Simulation summary

r²SCAN+rVV10 predicts that one H2O molecule in Si2N2O in the amorphous state (at one cell's bottleneck, centred 1.94 Å from the nearest atom of the undisturbed glass, closest contact H to O 1.62 Å, at the transition state) (remark: a learned potential made the glass; for the intact gas, which may also react with the glass; the gas reacts beyond the saddle) has a 7th highest harmonic vibrational wavenumber of the guest in the rigid glass of 500 cm⁻¹ and a 8th highest harmonic vibrational wavenumber of the guest in the rigid glass of 460 cm⁻¹.
RPBE//rev-vdW-DF2 predicts that Al(N(CH3)2)(Me-amd)* → Al(N(CH3)2)* + Me-amd* on the Al/Sc-terminated Al3Sc(111) surface (Me-amd: N,N'-dimethylacetamidinate) (remark: this method puts whole depositions too far uphill) has a reaction energy relative to isolated adsorbed species, without coadsorbate interactions of 0.76 eV.
RPBE//rev-vdW-DF2 gives CH4(a) → CH3(a) + H(a) on the Ir(211) facet (remark: not checked against measurements) a reaction energy relative to isolated adsorbed species, without coadsorbate interactions of -0.62 eV.
r2SCAN meta-GGA gives an H atom (neighbours In at 2.11 Å (which has 5 O); nearest O at 1.98 and 2.65 Å) at interstitial H (charge 0; as H on metal; nearest metals In at 2.1 Å, In at 2.7 Å, In at 2.8 Å, Zn at 3.0 Å and In at 3.4 Å) in amorphous InGaZnO4 with a low mass density of 5.53 g cm⁻³ (remark: a learned potential made the glass; this form is never the stable one in HSE06) a local s spin magnetization inside the PAW sphere of 0.256 electrons.